First-principles data

triclinic ThPbF8 in P-1, gap: HSE06, wavelength: 589, thickness: 500 / PBE with spin-orbit coupling, by independent particles and with the shift to HSE06's gap, where absorption reaches 1 per μm (remark: by direct transitions alone, 0.08 eV above the indirect gap) / absorption onset (α = 1 μm⁻¹) with SOC: 4.96 eV